## PbB2S4 (No. 97)
MACE-MPA-0 (machine-learned potential) results
remark: without LO-TO splitting
highest-frequency Γ mode without LO–TO splitting: 685 cm^-1

## KBaP (No. 216)
LDA results
remark: without LO-TO splitting
highest-frequency Γ mode without LO–TO splitting: 187 cm^-1

## MnFe3Al4 (No. 123)
MACE-MPA-0 (machine-learned potential) results
remark: without LO-TO splitting
highest-frequency Γ mode without LO–TO splitting: 306 cm^-1

## Al3PtAu2 (P4/mmm)
HSE06 results
remark: without LO-TO splitting
highest-frequency Γ mode without LO–TO splitting: 322 cm^-1

## Ti4PbSiN2 (P2/m)
HSE06 results
remark: without LO-TO splitting
highest-frequency Γ mode without LO–TO splitting: 642 cm^-1

## BeMg2Te2Se (No. 8)
PBEsol results
remark: without LO-TO splitting
highest-frequency Γ mode without LO–TO splitting: 476 cm^-1

## HfZrGe2As2 (P4mm)
PET-OMAD-S (machine-learned potential) results
remark: without LO-TO splitting
highest-frequency Γ mode without LO–TO splitting: 228 cm^-1

## Cu2CaSiTe4 (No. 121)
PBEsol results
remark: without LO-TO splitting
highest-frequency Γ mode without LO–TO splitting: 355 cm^-1

## Pt2Cu7 (P-31m)
EAM (force field) results
remark: without LO-TO splitting
highest-frequency Γ mode without LO–TO splitting: 254 cm^-1

## Ir5Al6 (No. 71)
MACE-MPA-0 (machine-learned potential) results
remark: without LO-TO splitting
highest-frequency Γ mode without LO–TO splitting: 361 cm^-1

## CaGe4O9 (No. 5)
MACE-MPA-0 (machine-learned potential) results
remark: without LO-TO splitting
highest-frequency Γ mode without LO–TO splitting: 827 cm^-1

## Te2I (No. 12)
rev-vdW-DF2 results
remark: without LO-TO splitting
highest-frequency Γ mode without LO–TO splitting: 168 cm^-1

## CdAl2B6 (No. 191)
LDA results
remark: without LO-TO splitting
highest-frequency Γ mode without LO–TO splitting: 937 cm^-1

## C6H14N2Te10 (P-1)
HSE06+D3(BJ) results
remark: without LO-TO splitting
highest-frequency Γ mode without LO–TO splitting: 3050 cm^-1

## CaRhCoP2 (No. 119)
PBEsol results
remark: without LO-TO splitting
highest-frequency Γ mode without LO–TO splitting: 373 cm^-1

## Ni2N (No. 60)
PBEsol results
remark: without LO-TO splitting
highest-frequency Γ mode without LO–TO splitting: 585 cm^-1

## Hf2Ti2NbN5 (R-3m)
PET-MAD-S 1.6 (machine-learned potential) results
remark: without LO-TO splitting
highest-frequency Γ mode without LO–TO splitting: 564 cm^-1

## TiMnRhGe (No. 216)
PBEsol results
remark: without LO-TO splitting
highest-frequency Γ mode without LO–TO splitting: 261 cm^-1

## Ba2TlSbO6 (No. 148)
AM05 results
remark: without LO-TO splitting
highest-frequency Γ mode without LO–TO splitting: 673 cm^-1

## dhcp Al (P63/mmc), +1.5% biaxial strain in the (0001) plane
LDA results
remark: without LO-TO splitting
highest-frequency Γ mode without LO–TO splitting: 326 cm^-1

## Na4AlGa3O8 (P1)
MACE-MPA-0 (machine-learned potential) results
remark: without LO-TO splitting
highest-frequency Γ mode without LO–TO splitting: 768 cm^-1

## MgScZn (No. 129)
PET-OMat-S (machine-learned potential) results
remark: without LO-TO splitting
highest-frequency Γ mode without LO–TO splitting: 237 cm^-1

## PbSiGe2 (No. 25)
HSE06 results
remark: without LO-TO splitting
highest-frequency Γ mode without LO–TO splitting: 357 cm^-1

## SrCaZr2O6 (No. 123)
MACE-MPA-0 (machine-learned potential) results
remark: without LO-TO splitting
highest-frequency Γ mode without LO–TO splitting: 798 cm^-1

## UAg2 (No. 63)
SevenNet-0 (machine-learned potential) results
remark: without LO-TO splitting
highest-frequency Γ mode without LO–TO splitting: 176 cm^-1

## Cs2RuF6 (No. 164)
SevenNet-l3i5 (machine-learned potential) results
remark: without LO-TO splitting
highest-frequency Γ mode without LO–TO splitting: 547 cm^-1

## CdAl2SiO6 (No. 146)
MACE-MPA-0 (machine-learned potential) results
remark: without LO-TO splitting
highest-frequency Γ mode without LO–TO splitting: 800 cm^-1

## CsRbLi2Te2 (No. 99)
r2SCAN results
remark: without LO-TO splitting
highest-frequency Γ mode without LO–TO splitting: 314 cm^-1

## MnCoP (No. 189)
PBEsol results
remark: without LO-TO splitting
highest-frequency Γ mode without LO–TO splitting: 436 cm^-1

## Sc4CoAu2Ga (No. 166)
PET-OMat-S (machine-learned potential) results
remark: without LO-TO splitting
highest-frequency Γ mode without LO–TO splitting: 229 cm^-1

## FePt4Pd4 (No. 139)
EAM (force field) results
remark: without LO-TO splitting
highest-frequency Γ mode without LO–TO splitting: 211 cm^-1

## HfCrCN (No. 156)
MACE-MPA-0 (machine-learned potential) results
remark: not the ground state; without LO-TO splitting
highest-frequency Γ mode without LO–TO splitting: 538 cm^-1